DFT results

Formula & Space group & System & Method & Bulk modulus [GPa] & expt. \\
\hline
trigonal TiRu$_{3}$Al$_{2}$ & P$\bar{3}$m1 & - & PET-OMat-S (machine-learned potential) & 199 & - \\
chalcopyrite LiGaTe$_{2}$ & I$\bar{4}$2d & - & PBE+D3 & 35 & - \\
InGa2Sb3 & P63mc & - & SevenNet-l3i5+D3(BJ) (machine-learned potential) & 38 & - \\
cubic TiZn$_{3}$ & Pm$\bar{3}$m & in the VZn$_{3}$ lattice & MACE-MPA-0 (machine-learned potential) & 159 & - \\
tetragonal ordered Sn$_{0.5}$Ge$_{0.5}$O$_{2}$ & P$\bar{4}$2$_{1}$m & - & PBEsol & 205 & - \\
trigonal Be$_{2}$AsI & P3m1 & - & PBE+D3(BJ) & 38 & - \\
rhombohedral ZnGeN$_{2}$ & R$\bar{3}$m & - & PET-OMat-S (machine-learned potential) & 193 & - \\
rhombohedral Mo$_{2}$CrN$_{3}$ & R32 & - & MACE-MPA-0 (machine-learned potential) & 354 & - \\
AlN & - & - & LDA & 203 & bulk modulus 210 GPa (wurtzite, derived from measured elastic constants) \\
HgZn2S2Se & Imm2 & - & PET-MAD-S 1.6 (machine-learned potential) & 64 & - \\
orthorhombic ordered W$_{0.5}$Mo$_{0.5}$ & Cmmm & - & PET-OMat-S (machine-learned potential) & 271 & - \\
Al4Te2SeS & P3m1 & - & PBE+D3(BJ) & 29 & - \\
Ni & - & - & PBEsol & 229 & bulk modulus 180 GPa (fcc) \\
tetragonal BaPbSn$_{2}$O$_{6}$ & P4/mmm & - & LDA & 171 & - \\
cubic AlCo$_{3}$ & Pm$\bar{3}$m & - & MACE-MPA-0 (machine-learned potential) & 163 & - \\
ZnHg3S4 & Cm & - & PET-OMAD-S (machine-learned potential) & 61 & - \\
trigonal MnNiBi$_{2}$ & P$\bar{3}$m1 & - & SevenNet-l3i5 (machine-learned potential) & 76 & - \\
monoclinic ordered Si$_{0.5}$Ge$_{2.5}$P$_{4}$ & Cc & - & PET-OMat-S+D3(BJ) (machine-learned potential) & 48 & - \\
CdTe & - & - & r2SCAN & 41 & bulk modulus 42.4 GPa (cubic, 298 K) \\
Hg5STe4 & R3m & - & MACE-MPA-0 (machine-learned potential) & 37 & - \\
LiInPtSn & F-43m & - & PBEsol & 97 & - \\
cubic Li$_{3}$SrGaTe$_{4}$ & P$\bar{4}$3m & - & PET-OMAD-S (machine-learned potential) & 31 & - \\
Sn2GeSi5 & Cm & - & MACE-MPA-0 (machine-learned potential) & 68 & - \\
zinc-blende CdS & F-43m & - & LDA & 69 & CdS (wurtzite, P63mc): bulk modulus 62 GPa (298 K) \\